crystal	space group	system	theory	remark	result
cubic CdS	F-43m, #216	(110) surface, film 8.2 angstroms in thickness	SCAN	doubtful: it includes the strain energy of another functional's geometry	γ_surf 0.46 J m⁻²
MgZn₅O₆	R3, #146	neutral V_Zn center (site 3 of 3), 24 atoms per supercell	PW91	doubtful: the moment doesn't fit the electron count, so bands are partly filled on this k-mesh	net spin magnetic moment per cell 1.062 Bohr magnetons; maximum spin magnetic moment on a single atom 0.236 Bohr magnetons
ordered WS₁.₅Se₀.₅	Cm, #8	two-dimensional (2D) nanosheet, 1L nanosheet	PBE+D3(BJ)	-	ionization potential 5.47 eV
Cs₃BrI₂	Cmmm, #65	neutral V_Br center, 24 atoms per supercell, pure elements as reference	PBE+D3(BJ)	doubtful: it includes the strain energy of another functional's geometry	defect formation energy 4.97 eV
1T-SnSSe	-	As_Se center, doped with 25% arsenic	r2SCAN+rVV10	-	theoretical electronic gap between occupied and empty levels 0.000 eV
Si	C2/m	(110) surface, 6.5 Å film, hydrogen-capped	GGA-PBEsol	-	ionization potential 5.17 eV
GeNiSi	-	(110) film, about 8 Å thick, with V for the outermost Si	GGA-PBEsol	-	density of states within about 0.2 eV of the Fermi energy 0.607 states/eV per atom; spin polarisation near the Fermi level 29.74 %; maximum spin magnetic moment on a single atom 1.591 Bohr magnetons
Zn5S3Te2	C2	(100) surface, 17.8 Å film	GGA-PBE	-	ionization potential 5.22 eV